We ran HSE on In$_3$NSb$_2$ in I$\bar{4}$m2 (remark: doubtful: it includes the strain energy of another functional's geometry) and found that its formation enthalpy is 0.19 eV per atom.
We ran HSE on NiPtAg$_3$Fe$_5$ in Pmm2 (remark: doubtful: it includes the strain energy of another functional's geometry) and found that its formation enthalpy is 0.08 eV per atom.
We ran optPBE-vdW on SnSCNF in Pnma and found that its formation enthalpy is -0.75 eV per atom.
We ran GGA-PBEsol on La$_2$MgSiO$_6$ in I4/m and found that its formation enthalpy is -3.31 eV per atom.
We ran optB88-vdW on Zn$_2$Pd$_2$Cu$_2$Ca in Imm2 (remark: doubtful: it includes the strain energy of another functional's geometry) and found that its formation enthalpy is -0.41 eV per atom.
When ordered CdS$_{0.75}$Se$_{0.25}$ in Pmn2$_1$ is calculated with vdW-DF2 (remark: doubtful: it includes the strain energy of another functional's geometry), the formation enthalpy is -0.68 eV per atom.
When a 2D slab of PtTiSe$_4$ in C2/m (1 layer) is calculated with SOGGA (remark: doubtful: it includes the strain energy of another functional's geometry), the formation enthalpy is -0.69 eV per atom.
We ran PET-MAD-S 1.6+D3(BJ) (machine-learned potential) on a 2D slab of Te$_2$As$_2$Se in R$\bar{3}$m (1 layer) and found that its formation enthalpy is 0.01 eV per atom.